Simulation summary

Task: estimate the PBEsol0 result for wurtzite aluminum antimonide (P63mc).
Answer: computed band gap 2.29 eV
Experiment gives AlSb (phase not stated) a band gap of 1.6 eV (indirect, conduction minimum near X).

Task: estimate the r2SCAN result for the (100) surface of SrPdAuSn2 (P4/nmm) (7.0 Å film).
Answer: surface energy 0.79 J/m2

Task: estimate the r2SCAN result for a (110)-oriented Ag2CdSiS2Se2 surface (Fmm2) (film thickness 14.1 Å).
Answer: ionization energy 6.06 eV

Q: What does PBEsol give for CdZnSiGeAs4 (I-4)?
A: The transverse speed of sound in a polycrystal is 2.606 km/s and the elastic Debye temperature is 303.6 K.

Task: estimate the PBEsol result for I at the Te position (ITe) in Pd2Te3 (R-3c) (1 out of 18).
Answer: substitution energy 0.15 eV

Task: estimate the r2SCAN result for the (11-20) surface of WC-type HfS (P-6m2) (6.7 Å film).
Answer: density of states within about 0.2 eV of the Fermi level 0.559 states/eV per atom

Task: estimate the r2SCAN result for a (001)-oriented Ca2W2N5 surface (C2/m) (film thickness 22.8 Å).
Answer: work function 2.78 eV

Q: What does PET-MAD-S 1.6 (machine-learned potential) give for AuPd2InSn2 (P-3m1) (remark: without LO-TO splitting)?
A: The top optical phonon is 175 cm-1.

Task: estimate the PBEsol result for LaBi2Sc3O9 (Cm).
Answer: mean electron mass 0.92 m_e

Task: estimate the MACE-MPA-0 (machine-learned potential) result for Rb2OsO4 (I-42m) (remark: doubtful: it relaxed to a cell whose proportions differ from the given one's by over 8%).
Answer: energy of formation -1.51 eV/atom

Q: What does GAM give for a (001)-oriented K2TeBr4I2 surface (C2/m) (film thickness 19.3 Å) (remark: doubtful: it includes the strain energy of another functional's geometry)?
A: The surface energy is 0.07 J/m2.

Task: estimate the HSE06 result for BaMg6Sn2 (P4/mmm).
Answer: density of states within about 0.4 eV of the Fermi level 0.269 states/eV per atom

Q: What does r2SCAN give for Zn at the Hg position (ZnHg) in a sheet of CdHgTe2 (1 out of 8)?
A: The electron affinity is 3.83 eV.

Task: estimate the rVV10 result for a nanosheet of Nb2MoSe6 (C2/m) (1-layer-thick film).
Answer: cleavage energy 0.47 J/m2

Q: What does HSE06 give for the (101) surface of Sc5Co4Pd (P4/mmm) (9.1 Å film)?
A: The computed band gap is 0.00 eV.

Q: What does BEEF-vdW give for neutral vanadium on the Fe site (site 1 of 3) in V2Fe3Pt3 (Pmmm) (32-atom simulation cell) (remark: doubtful)?
A: The density of states within about 0.4 eV of the Fermi level is 0.875 states/eV per atom, the spin polarisation near the Fermi level is -50.60 %, the net spin moment of the cell is 14.3 μB and the largest spin moment on one atom is 2.588 μB.

Task: estimate the HSE12s result for neutral Ge on the Si site (GeSi) in Sn2GeSi (P63mc) (32-atom simulation cell).
Answer: density of states within about 0.4 eV of the Fermi level 0.151 states/eV per atom

Q: What does LDA give for a nanosheet of Na2PtI6 (R-3) (2L)?
A: The ionization energy is 6.51 eV.

Task: estimate the TASK result for a nanosheet of Ta2BSe2 (R-3m) (1-layer-thick film).
Answer: density of states within about 0.2 eV of the Fermi level 0.274 states/eV per atom

Q: What does PBEsol give for Nb substituting for Ta (site 1 of 2) in HfTa2MoC3 (R3m) (1 in 8)?
A: The density of states within about 0.4 eV of the Fermi level is 0.337 states/eV per atom.

Task: estimate the r2SCAN result for a neutral Pt-site vacancy (VPt) in NbRh2Pt (P4/mmm) (32-atom simulation cell).
Answer: density of states within about 0.4 eV of the Fermi level 0.573 states/eV per atom

Q: What does r2SCAN give for a (001)-oriented PbTe2 surface (Pnnm) (film thickness 11.8 Å)?
A: The ionization energy is 4.47 eV.

Task: estimate the r2SCAN+SOC result for the (10-10) surface of ThPtAl (P-62m) (6.2 Å film) (remark: doubtful: it includes the strain energy of another functional's geometry).
Answer: surface energy 1.65 J/m2

Task: estimate the HSE06 result for TaNb2MoSe8 (Pmm2).
Answer: density of states within about 0.4 eV of the Fermi level 0.401 states/eV per atom